Simulation summary

We ran HSE06 on v_Co⁰ in cobalt palladium selenide (Co4PdSe8) in I-4m2 (26-atom cell, from the pure elements) (remark: doubtful: it includes the strain energy of another functional's geometry) and found that its formation energy is 2.5 eV. When Cu_i⁰ in strontium lead oxide (Sr4PbO5) in I4 (30-atom cell, from the pure elements) is calculated with r2SCAN, the formation energy is 4.1 eV. We ran SevenNet-0 (machine-learned potential) on As_Ga⁰ (site 2 of 3) in As6Ga3In4P in P1 (28-atom cell, from the pure elements) and found that its formation energy is 1.2 eV. When v_S⁰ (site 1 of 2) in S4Se3SiY8 in R-3m (32-atom cell, from the pure elements) is calculated with MACE-MPA-0 (machine-learned potential), the formation energy is 4.0 eV. When v_N⁰ in zirconium nitride (Zr3N) in R-3c (32-atom cell, N-rich) is calculated with r2SCAN, the formation energy is 4.1 eV. When a neutral Pt vacancy (site 3 of 5) in PtSeTe in P3m1 (45-atom cell, from the pure elements) is calculated with rVV10, the formation energy is 1.9 eV. When Ni_Ir⁰ in intermetallic IrCoNi2Al4 in R-3m (32-atom cell, from the pure elements) is calculated with HSE06 (remark: doubtful: it includes the strain energy of another functional's geometry), the formation energy is 1.0 eV. We ran SevenNet-l3i5 (machine-learned potential) on a neutral Ag vacancy in NaAg2PS4 in I-42m (32-atom cell, from the pure elements) and found that its formation energy is 0.3 eV. We ran PBEsol on v_Mg⁰ (12-fold site) in MgZn2-type BaMg2 (36-atom cell, Ba-rich) and found that its formation energy is 0.7 eV. We ran PBEsol on Y_i⁰ in intermetallic YCu4Ga in Cmmm (36-atom cell, from the pure elements) and found that its formation energy is 2.2 eV. We ran r2SCAN on a neutral Cu vacancy (next to 10 Cu and 2 Si) in Cu5Si in P-62m (36-atom cell, Si-rich) and found that its formation energy is 0.8 eV. We ran PBEsol on a neutral Sn-on-Pb antisite in PbBi2SnO6 in R-3 (40-atom cell, from the pure elements) and found that its formation energy is 0.2 eV. When a neutral As vacancy in Rh2AsBi in P21/c (32-atom cell, from the pure elements) is calculated with PET-OMat-S (machine-learned potential), the formation energy is 2.5 eV. We ran HSE06 on N_i⁰ in intermetallic PtAu15 in P-6m2 (32-atom cell, Au-rich) (remark: doubtful: it includes the strain energy of another functional's geometry) and found that its formation energy is 4.3 eV. When a neutral S-on-Sn antisite in 2H-SnS2 in P-3m1 (27-atom cell, S-rich) is calculated with rev-vdW-DF2, the formation energy is 1.1 eV. We ran PET-MAD-S 1.6 (machine-learned potential) on v_Sn⁰ in barium tin bismuth oxide (Ba2SnBiO6) in Fm-3m (40-atom cell, from the pure elements) and found that its formation energy is 4.8 eV. When v_Zn⁰ in N2O6Zn in Pa-3 (36-atom cell, from the pure elements) is calculated with revTPSS (remark: doubtful: it includes the strain energy of another functional's geometry), the formation energy is 5.4 eV. We ran TM on a neutral H vacancy in a sheet of LiH2N (48-atom cell, from the pure elements) (remark: doubtful: it includes the strain energy of another functional's geometry) and found that its formation energy is 2.3 eV. We ran HSE06 on v_As⁰ in calcium lanthanum palladium arsenide (CaLaPd2As2) in P-3m1 (24-atom cell, from the pure elements) (remark: doubtful: it includes the strain energy of another functional's geometry) and found that its formation energy is 3.3 eV. We ran r2SCAN on Nb_Mo⁰ in niobium molybdenum oxide (NbMoO4) in I-4m2 (30-atom cell, from the pure elements) and found that its formation energy is -2.7 eV. We ran PBEsol on v_P⁰ (site 3 of 6) in AlAs2B7P6 in P3m1 (48-atom cell, from the pure elements) and found that its formation energy is 5.7 eV. When S_P⁰ in NiPS in Pca2_1 (24-atom cell, from the pure elements) is calculated with PBEsol, the formation energy is 0.4 eV. When v_Mg⁰ (site 1 of 5) in intermetallic Mg13Co in C2/m (28-atom cell, Mg-rich) is calculated with r2SCAN, the formation energy is 0.9 eV. When a neutral As interstitial in Sr2As in I4/mmm (30-atom cell, As-rich) is calculated with LDA (remark: doubtful: it includes the strain energy of another functional's geometry), the formation energy is -1.2 eV. When Cu_i⁰ in iridium copper boride (IrCuB) in Fdd2 (24-atom cell, from the pure elements) is calculated with vdW-DF3-opt1 (remark: doubtful: it includes the strain energy of another functional's geometry), the formation energy is 1.4 eV. We ran HSE06 on Nb_Ta⁰ in intermetallic TaNb2Mo3 in Pmma (24-atom cell, from the pure elements) (remark: doubtful: it includes the strain energy of another functional's geometry) and found that its formation energy is 0.0 eV. When v_Ca⁰ (8-fold site) in calcium carbonate-IIIb (40-atom cell, from the pure elements) is calculated with HSE06 (remark: doubtful: it includes the strain energy of another functional's geometry), the formation energy is 11.3 eV. We ran HSE06 on Sr_Ba⁰ in barium strontium uranium oxide (Ba2SrUO6) in R-3 (30-atom cell, from the pure elements) (remark: doubtful: it includes the strain energy of another functional's geometry) and found that its formation energy is 0.2 eV. When a neutral Hf vacancy in Y2HfP3 in I4/mmm (30-atom cell, from the pure elements) is calculated with HSE06 (remark: doubtful: it includes the strain energy of another functional's geometry), the formation energy is 3.6 eV. We ran HSE06 on v_S⁰ (5-fold site) in CsPS3 in Immm (40-atom cell, from the pure elements) (remark: doubtful: it includes the strain energy of another functional's geometry) and found that its formation energy is 1.0 eV. When Cu_i⁰ in Ga8Se5Te3 in Cm (32-atom cell, from the pure elements) is calculated with LDA (remark: doubtful: it includes the strain energy of another functional's geometry), the formation energy is 1.5 eV. When v_Ag⁰ (next to 6 Ag and 6 Cu) in intermetallic Ag6Cu5Al in Amm2 (36-atom cell, from the pure elements) is calculated with OFR2 (remark: doubtful: it includes the strain energy of another functional's geometry), the formation energy is 1.0 eV.